DFT results

* one Ir atom on free-standing pristine monolayer 1T-PtSe2, at the transition state for passing through: r2SCAN+rVV10 deformation energy of the sheet 5.73 eV